Calculated properties

| compound | symmetry | system | theory | remark | wavenumber of the lowest-lying optical phonon at the Brillouin zone centre (negative if imaginary) [cm-1] |
|---|---|---|---|---|---|
| Al7 Co1 Cu4 | #35 | - | MACE-MPA-0 (machine-learned potential) | - | -68.61 |
| Nb4VC4 | I4/m | - | MACE-MPA-0 (machine-learned potential) | - | 109.4 |
| Al1 Ti5 W4 | #123 | - | SevenNet-l3i5 (machine-learned potential) | - | 48.12 |
| Bi1 Lu5 S4 | #71 | - | PET-OMAD-S (machine-learned potential) | - | -45.54 |
| Ni1 Sb1 U1 | #194 | - | MACE-MPA-0 (machine-learned potential) | - | -37.11 |
| Cd4 Hg1 Te6 Zn1 | #156 | - | r²SCAN | - | 16.06 |
| ordered YTe₀.₅S₀.₅ | #194 | - | HSE03 | - | 76.62 |
| LaAuSe2 | Pc | - | MACE-MPA-0+D3(BJ) (machine-learned potential) | - | 16.52 |
| Ag1 Co4 | #87 | - | PET-OMat-S (machine-learned potential) | - | 148.2 |
| Zr3CuAs | Cmcm | - | r²SCAN | doubtful: it relaxed to a cell whose proportions differ from the given one's by over 8% | 58.13 |
| Ca1 Cd1 La1 | #107 | - | SevenNet-l3i5 (machine-learned potential) | doubtful: it relaxed to a cell whose proportions differ from the given one's by over 8% | 83.41 |
| Ag1 Ni3 Sb1 Sn2 | #8 | - | SevenNet-l3i5 (machine-learned potential) | - | 61.56 |
| C4F6 | R-3m | +3% biaxial strain in the (0001) plane, other dimensions held | HSE06+D3 | - | -36.14 |
| Au1 Cu1 Pd2 Sn4 | #164 | - | PBEsol | - | 59.98 |
| Cu1 Ti7 | #139 | - | PET-OMat-S (machine-learned potential) | - | 101.1 |
| Mg1 Ti3 | #221 | - | MACE-MPA-0 (machine-learned potential) | - | 103.6 |